Crystal  Space group  System  Theory  Remark  Result
NiAl (nickel monoaluminide)  Pm-3m, #221  vacancy-assisted rhenium migration, occupying the Al lattice site, associated with a missing Al atom  DFT-r2SCAN  not checked against measurements; in the lowest pair an atom of Ni has filled the Al vacancy and left its own site empty  solute–vacancy binding energy (positive = attractive) 0.30 eV
Al3Zr (zirconium trialuminide)  I4/mmm, #139  C atoms randomly occupying interstitial sites, D023 phase, concentration of 5.8 per 100 lattice sites, no thermal vibrations, isotropic average  r²SCAN + Kubo-Greenwood on PBEsol geometries  not checked against measurements  residual electrical resistivity 44.0 uOhm cm; concentration-normalised residual resistivity of the defects 7.6 μΩ cm per % of sites
gas-phase dissociation IrCp(N2) → Ir(N2) + Cp  -  -  CCSD(T)//ωB97X-D3(BJ)  not checked against measurements  bond strength (BDE, 0 K) 3.57 eV
amorphous In-Zn-O with In:Zn = 1:1  -  O atom (bonded to 1 In and 3 Zn; 3.14 Å from the defect) at an O vacancy with one H 3.6 Å away (charge -1; as H on metal; the missing O was bonded to 1 In and 3 Zn; the metals nearest to the vacant site are In at 2.0 Å, Zn at 2.1 Å, In at 2.4 Å, In at 2.6 Å and Zn at 3.1 Å)  DFT-r2SCAN  not checked against measurements; a learned potential made the glass; it may ionize in a larger cell; metals trap two of the electrons, and in HSE06 such forms are almost never as stable as charge +1; without the cell's charged background, about 0.2 eV higher per unit of positive charge; with the core hole its sign may differ  O 1s BE shift (initial state only) vs. mean O BE of the defect-free film -0.30 eV; initial-state O 1s core-level binding energy shift relative to the same atom in the defect-free structure 0.00 eV
c-boron nitride  -  silicon replacing boron adjacent to a hydrogen interstitial defect, charge +1, spin 1/2, about C3v symmetry, nucleus: H with 3 B at 1.60 Å, 1 Si at 1.63 Å and 3 N at 1.79 Å, part of the defect and with the most spin  DD-PBE0 on HSE06 geometries  this charge is never the stable one  isotropic component of the ¹H hyperfine tensor 1223 MHz; ¹H anisotropic hyperfine constant b (A∥ = a + 2b) 11.2 MHz; ∫(ρ↑ − ρ↓) dV over the atom's Voronoi cell 0.471 electrons
amorphous Ga-Zn oxide (Ga:Zn = 1:1)  -  Zn atom (bonded to 4 O; 3.84 Å from the defect) at an O vacancy (charge +2; the missing O was bonded to 3 Ga; nearest metals Ga at 1.8 Å, Ga at 1.8 Å, Ga at 2.3 Å, Zn at 3.3 Å and Zn at 3.4 Å)  HSE06 on r²SCAN geometries  such values missed their lab check; a learned potential made the glass; includes a lasting rearrangement of the glass  ⁶⁷Zn quadrupolar coupling constant C_Q 30.2 MHz
Be-doped antipolar orthorhombic Pbca HfO2 with 3.12% Be on the cation sites and 1.56% charge-compensating O vacancies on the O sites  -  polar-phase (001) in-plane lattice, ε_∥ = -2%, this phase in its lowest-energy epitaxial orientation, single quasirandom Hf31BeO63 supercell  DFT (LDA)  not checked against measurements  pseudocubic lattice parameter, shortest axis 4.892 angstrom; length of the middle pseudocubic axis 5.078 angstrom; maximum pseudocubic lattice parameter 5.170 angstrom
tetragonal (P42/nmc) HfO2 with C on 3.12% of the anion sites and compensating vacancies on 3.12% of the O sites  -  stress-free, Hf32C2O60 cell  r²SCAN+rVV10  the tetragonal cell is distorted, and is tetragonal only on average  V/N_cation 33.07 Å^3